With PBE+D3(BJ), we obtain for VSSe (P-6m2, #187) (at the lattice parameters of MoSSe) a near-Fermi-level density of states (DOS, window half-width ≈ 0.2 eV) of 0.496 states/eV per atom, a spin polarisation near the Fermi level of -17.66 % and a largest local spin magnetic moment μ_spin of 0.773 Bohr magnetons. With PBE, we obtain for Cu3AsSe4 (I-42m) (-0.75% biaxial strain in the (100) plane) a near-Fermi-level density of states (DOS, window half-width ≈ 0.2 eV) of 0.379 states/eV per atom, a ΔE vs. the undeformed cell of 0.571 meV atom⁻¹ and an average in-plane stress (tensile positive) of -0.512 GPa. Calculations on AuS (F-43m, #216) with SCAN yield a near-Fermi-level density of states (DOS, window half-width ≈ 0.2 eV) of 0.718 states/eV per atom, an avg. Fermi velocity vF of 5.901 10⁵ m/s and a ΔE relative to the WZ phase of 4.26 meV atom⁻¹. With PBEsol, we obtain for AuBiAsCl (R3m) a near-Fermi-level density of states (DOS, window half-width ≈ 0.2 eV) of 0.640 states/eV per atom and an avg. Fermi velocity vF of 4.497 10⁵ m/s. Calculations on SrTaZn4Sb4 (P2/m, #10) with PBEsol yield a near-Fermi-level density of states (DOS, window half-width ≈ 0.2 eV) of 0.411 states/eV per atom. With PBEsol, we obtain for TiMoS4 (P2/m, #10) (biaxially strained by +3% in the (001) plane) a near-Fermi-level density of states (DOS, window half-width ≈ 0.2 eV) of 0.636 states/eV per atom. With PBE, we obtain for PtGe (F-43m, #216) (at the lattice parameters of SnGe) a near-Fermi-level density of states (DOS, window half-width ≈ 0.2 eV) of 0.578 states/eV per atom and an avg. Fermi velocity vF of 6.828 10⁵ m/s. Calculations on SnGe (I-4m2) (+1% biaxial strain in the (110) plane) with PBEsol yield a near-Fermi-level density of states (DOS, window half-width ≈ 0.2 eV) of 0.463 states/eV per atom and an avg. Fermi velocity vF of 11.98 10⁵ m/s. With PBE, we obtain for Sb2V2P3Cl3 (Pmm2, #25) (at 2 GPa) a near-Fermi-level density of states (DOS, window half-width ≈ 0.2 eV) of 0.682 states/eV per atom, a spin polarisation near the Fermi level of 33.28 % and a largest local spin magnetic moment μ_spin of 1.535 Bohr magnetons. With rev-vdW-DF2, we obtain for VReSe4 (P-6m2, #187) a near-Fermi-level density of states (DOS, window half-width ≈ 0.2 eV) of 0.763 states/eV per atom, a spin polarisation near the Fermi level of -7.41 % and a largest local spin magnetic moment μ_spin of 0.544 Bohr magnetons. With PBE, we obtain for AuPdSn2 (P-3m1) a near-Fermi-level density of states (DOS, window half-width ≈ 0.2 eV) of 0.361 states/eV per atom and an avg. Fermi velocity vF of 9.626 10⁵ m/s. Calculations on MgNiH2 (P4/mmm, #123) (biaxially strained by +1% in the (001) plane) with PBEsol yield a near-Fermi-level density of states (DOS, window half-width ≈ 0.2 eV) of 0.174 states/eV per atom and an avg. Fermi velocity vF of 7.893 10⁵ m/s. With PBE, we obtain for Cr (Im-3m, #229) (remark: doubtful) a near-Fermi-level density of states (DOS, window half-width ≈ 0.2 eV) of 0.709 states/eV per atom, an avg. Fermi velocity vF of 5.165 10⁵ m/s, a G_VRH of 123.0 GPa, a Young's modulus E in the Hill approximation of 318.9 GPa, an elastic modulus C11 of 490.4 GPa and an elastic modulus C12 of 144.9 GPa. As measured, Cr (Im-3m) has a shear modulus of 115.4 GPa, a Young's modulus of 279.1 GPa (293 K), a C11 of 339.8 GPa (bcc, 298 K) and a C12 of 66 GPa (single crystal). Calculations on SrGaSO2 (P4/mmm, #123) with PBEsol yield a near-Fermi-level density of states (DOS, window half-width ≈ 0.2 eV) of 0.943 states/eV per atom. With PBEsol, we obtain for Nd2BiO2 (I4/mmm, #139) (biaxially strained by +2% in the (001) plane) a near-Fermi-level density of states (DOS, window half-width ≈ 0.2 eV) of 2.178 states/eV per atom, a spin polarisation near the Fermi level of 92.97 %, a largest local spin magnetic moment μ_spin of 2.900 Bohr magnetons, a ΔE vs. the undeformed cell of 6.321 meV atom⁻¹ and an average in-plane stress (tensile positive) of 2.575 GPa. Calculations on Ti2SSe2Te (P3m1, #156) ((0001) in-plane biaxial strain of +3%, no out-of-plane cell relaxation) with LDA (remark: doubtful) yield a near-Fermi-level density of states (DOS, window half-width ≈ 0.2 eV) of 0.501 states/eV per atom.